{"compound": "tetragonal Ti8CoPd3", "space_group": "P4/mmm", "system": "+3% biaxial strain in the (110) plane", "method": "PBEsol+DMFT", "largest long-lived d-shell local moment in the paramagnetic state [Bohr magnetons]": 0.372, "largest instantaneous d-shell magnetic moment [Bohr magnetons]": 1.669, "quasiparticle mass enhancement": 1.270}
{"compound": "monoclinic AuAg2Sn4", "space_group": "C2/m", "system": "+1.5% biaxial strain in the (001) plane", "method": "PET-OMat-S (machine-learned potential)", "cell volume per atom [Å³/atom]": 24}
{"compound": "Pb2Hg3S4Se", "space_group": "Imm2", "method": "MACE-MPA-0 (machine-learned potential)", "cell volume per atom [Å³/atom]": 31}
{"compound": "hexagonal Li3Sb", "system": "+3.6% biaxial strain in the (0001) plane", "method": "GW (G₀W₀@PBEsol)", "theoretical band gap [eV]": 1.2, "experiment": "unstrained Li3Sb (α, Na3As type, P63/mmc): band gap 1.0 eV (thermal gap, approximate)"}